{"compound": "La3NiAl2O9", "space_group": "P321, No. 150", "method": "r²SCAN+U", "mean Bader basin volume (La) [Å³]": 16.7, "mean Bader basin volume (Ni) [Å³]": 7.1, "mean Bader basin volume (Al) [Å³]": 3.1, "mean Bader basin volume (O) [Å³]": 11.4}
{"compound": "YScCSe", "space_group": "P-6m2, No. 187", "method": "r²SCAN", "mean Bader basin volume (Y) [Å³]": 14.2, "mean Bader basin volume (Sc) [Å³]": 10.5, "mean Bader basin volume (C) [Å³]": 20.3, "mean Bader basin volume (Se) [Å³]": 28.4}
{"compound": "Ba3Al2Sb4", "space_group": "C2/m, No. 12", "method": "r²SCAN+rVV10", "mean Bader basin volume (Ba) [Å³]": 30.2, "mean Bader basin volume (Al) [Å³]": 12.7, "mean Bader basin volume (Sb) [Å³]": 49.3}
{"compound": "C2H10AlB5N2O10", "space_group": "Pc", "method": "r²SCAN+rVV10", "mean Bader basin volume (N) [Å³]": 12.5, "mean Bader basin volume (H) [Å³]": 4.2, "mean Bader basin volume (Al) [Å³]": 3.5, "mean Bader basin volume (B) [Å³]": 1.5, "mean Bader basin volume (C) [Å³]": 8.1, "mean Bader basin volume (O) [Å³]": 16.5}
{"compound": "Ca4GaSn3", "space_group": "Pmm2, No. 25", "method": "r²SCAN", "mean Bader basin volume (Ca) [Å³]": 16.1, "mean Bader basin volume (Ga) [Å³]": 38.1, "mean Bader basin volume (Sn) [Å³]": 44.1}
{"compound": "Y2Ag3Ga", "space_group": "Pmm2, No. 25", "method": "r²SCAN", "mean Bader basin volume (Y) [Å³]": 16.5, "mean Bader basin volume (Ag) [Å³]": 24.6, "mean Bader basin volume (Ga) [Å³]": 22.6}
{"compound": "Fe4Pd5", "space_group": "P63/mcm, No. 193", "method": "r²SCAN", "mean Bader basin volume (Fe) [Å³]": 11.1, "mean Bader basin volume (Pd) [Å³]": 16.5}
{"compound": "Fe2Pd6Ga", "space_group": "C2/m", "method": "r²SCAN", "mean Bader basin volume (Fe) [Å³]": 10.7, "mean Bader basin volume (Pd) [Å³]": 15.9, "mean Bader basin volume (Ga) [Å³]": 12.4}
{"compound": "BaIn2Se4", "space_group": "I422, No. 97", "method": "r²SCAN+rVV10", "mean Bader basin volume (Ba) [Å³]": 28.0, "mean Bader basin volume (In) [Å³]": 19.3, "mean Bader basin volume (Se) [Å³]": 36.4}
{"compound": "CsPb2InBr8", "space_group": "P-1", "method": "r²SCAN+rVV10", "mean Bader basin volume (Cs) [Å³]": 38.8, "mean Bader basin volume (Pb) [Å³]": 26.2, "mean Bader basin volume (In) [Å³]": 14.9, "mean Bader basin volume (Br) [Å³]": 38.2}
{"compound": "ZrTi2Ir2In3", "space_group": "Amm2", "method": "r²SCAN", "mean Bader basin volume (Zr) [Å³]": 13.7, "mean Bader basin volume (Ti) [Å³]": 10.6, "mean Bader basin volume (Ir) [Å³]": 23.6, "mean Bader basin volume (In) [Å³]": 21.9}
{"compound": "C20H14Br2O2", "space_group": "P-1", "method": "r²SCAN+rVV10", "mean Bader basin volume (C) [Å³]": 10.0, "mean Bader basin volume (H) [Å³]": 6.7, "mean Bader basin volume (O) [Å³]": 14.3, "mean Bader basin volume (Br) [Å³]": 35.2}
{"compound": "WP2O7", "space_group": "P21, No. 4", "method": "r²SCAN+U", "mean Bader basin volume (W) [Å³]": 11.3, "mean Bader basin volume (P) [Å³]": 2.8, "mean Bader basin volume (O) [Å³]": 16.2}
{"compound": "Sr3Mg2Bi4", "space_group": "C2/m, No. 12", "method": "r²SCAN+rVV10", "mean Bader basin volume (Sr) [Å³]": 21.6, "mean Bader basin volume (Mg) [Å³]": 8.5, "mean Bader basin volume (Bi) [Å³]": 54.5}
{"compound": "CH5ClN6", "space_group": "P21/c", "method": "r²SCAN+rVV10", "mean Bader basin volume (C) [Å³]": 5.2, "mean Bader basin volume (H) [Å³]": 2.5, "mean Bader basin volume (N) [Å³]": 13.1, "mean Bader basin volume (Cl) [Å³]": 35.5}
{"compound": "ScRh2Si3", "space_group": "I4/mmm", "method": "r²SCAN", "mean Bader basin volume (Sc) [Å³]": 11.3, "mean Bader basin volume (Rh) [Å³]": 20.8, "mean Bader basin volume (Si) [Å³]": 14.2}
{"compound": "Ba3Rh(CN)3", "space_group": "P63/m, No. 176", "method": "r²SCAN", "mean Bader basin volume (Ba) [Å³]": 28.2, "mean Bader basin volume (Rh) [Å³]": 29.3, "mean Bader basin volume (C) [Å³]": 11.0, "mean Bader basin volume (N) [Å³]": 20.7}
{"compound": "MnIr3", "space_group": "I4/mmm, No. 139", "method": "r²SCAN", "mean Bader basin volume (Mn) [Å³]": 9.0, "mean Bader basin volume (Ir) [Å³]": 15.6}
{"compound": "C9H11BBrF4FeO2Sb", "space_group": "P-1, No. 2", "method": "r²SCAN+rVV10", "mean Bader basin volume (Fe) [Å³]": 10.0, "mean Bader basin volume (Sb) [Å³]": 19.4, "mean Bader basin volume (H) [Å³]": 6.0, "mean Bader basin volume (B) [Å³]": 1.0, "mean Bader basin volume (C) [Å³]": 10.9, "mean Bader basin volume (O) [Å³]": 19.2}
{"compound": "CeSe2Cl2", "space_group": "C2/m, No. 12", "method": "r²SCAN+rVV10", "mean Bader basin volume (Ce) [Å³]": 18.1, "mean Bader basin volume (Se) [Å³]": 31.3, "mean Bader basin volume (Cl) [Å³]": 29.8}
{"compound": "ZrNbAl4", "space_group": "F-43m", "method": "r²SCAN", "mean Bader basin volume (Zr) [Å³]": 15.9, "mean Bader basin volume (Nb) [Å³]": 19.8, "mean Bader basin volume (Al) [Å³]": 16.0}
{"compound": "MnCoPtZn", "space_group": "F-43m, No. 216", "method": "r²SCAN", "mean Bader basin volume (Mn) [Å³]": 10.4, "mean Bader basin volume (Co) [Å³]": 12.4, "mean Bader basin volume (Pt) [Å³]": 20.3, "mean Bader basin volume (Zn) [Å³]": 11.1}
{"compound": "Zr3Pd2In", "space_group": "P4/mmm, No. 123", "method": "r²SCAN", "mean Bader basin volume (Zr) [Å³]": 16.0, "mean Bader basin volume (Pd) [Å³]": 22.2, "mean Bader basin volume (In) [Å³]": 26.1}
{"compound": "Ti5Pt6Cu", "space_group": "Immm, No. 71", "method": "r²SCAN", "mean Bader basin volume (Ti) [Å³]": 9.6, "mean Bader basin volume (Pt) [Å³]": 20.1, "mean Bader basin volume (Cu) [Å³]": 11.6}
{"compound": "MnAu", "space_group": "P4/mmm, No. 123", "method": "r²SCAN", "mean Bader basin volume (Mn) [Å³]": 11.3, "mean Bader basin volume (Au) [Å³]": 21.6}
{"compound": "Zr6SiBi2", "space_group": "P-62m, No. 189", "method": "r²SCAN", "mean Bader basin volume (Zr) [Å³]": 18.6, "mean Bader basin volume (Si) [Å³]": 24.7, "mean Bader basin volume (Bi) [Å³]": 33.3}
{"compound": "Ac2MnScS6", "space_group": "P21/c, No. 14", "method": "r²SCAN", "mean Bader basin volume (Mn) [Å³]": 10.3, "mean Bader basin volume (Sc) [Å³]": 10.1, "mean Bader basin volume (Ac) [Å³]": 23.7, "mean Bader basin volume (S) [Å³]": 27.2}
{"compound": "TlCr(SeO4)2", "space_group": "P-3, No. 147", "method": "r²SCAN", "mean Bader basin volume (Tl) [Å³]": 30.9, "mean Bader basin volume (Cr) [Å³]": 7.6, "mean Bader basin volume (Se) [Å³]": 8.3, "mean Bader basin volume (O) [Å³]": 15.3}
{"compound": "KCuNpS3", "space_group": "Cmcm, No. 63", "method": "r²SCAN", "mean Bader basin volume (K) [Å³]": 21.3, "mean Bader basin volume (Cu) [Å³]": 13.3, "mean Bader basin volume (Np) [Å³]": 18.8, "mean Bader basin volume (S) [Å³]": 29.8}
{"compound": "Rb2KGdCl6", "space_group": "Fm-3m", "method": "r²SCAN+rVV10", "mean Bader basin volume (Rb) [Å³]": 34.5, "mean Bader basin volume (K) [Å³]": 18.4, "mean Bader basin volume (Gd) [Å³]": 15.6, "mean Bader basin volume (Cl) [Å³]": 38.5}
{"compound": "MoPt2-type CrNi2", "method": "r²SCAN", "mean Bader basin volume (Cr) [Å³]": 10.0, "mean Bader basin volume (Ni) [Å³]": 11.7}
{"compound": "Ba2MgZn4Ge3", "space_group": "P-4m2, No. 115", "method": "r²SCAN", "mean Bader basin volume (Ba) [Å³]": 26.0, "mean Bader basin volume (Mg) [Å³]": 8.8, "mean Bader basin volume (Zn) [Å³]": 20.3, "mean Bader basin volume (Ge) [Å³]": 26.6}